First-principles data

Calculations on SiH(CH3)2(a) → SiHCH3(a) + CH3(a) on the platinum (111) surface with rev-vdW-DF2 (remark: an earlier saddle may be higher; a reactant or product has no intact minimum; further bonds break past the saddle) yield a r(Si···C) of the scissile bond in the transition structure of 2.72 Å, a magnitude of the imaginary vibrational wavenumber at the saddle point, slab kept rigid of 37 cm⁻¹, a net charge on the adsorbate at the saddle point (Bader partitioning) of 1.05 e and a ZPE correction to the forward barrier of -0.01 eV.